Compound & Symmetry & Functional & Result & experiment \\
\hline
Ge3SiO8 & Immm & r²SCAN & electron DOS mass 0.32 m0; hole density-of-states effective mass 1.36 m0; smallest vertical gap to the next band up among states near the conduction band edge 2.23 eV; smallest principal value of the conduction-band effective mass tensor 0.27 m0; heaviest principal electron mass 0.35 m0; magnitude of the exchange splitting of the conduction band edge 0.00 eV & - \\
Si2Te3 & R3 & HSE & E_form -0.1 eV/atom & Si2Te3 (P-31c): formation enthalpy = -18.3 kcal/mol, or -0.159 eV/atom (mass spectrometry of vapour) \\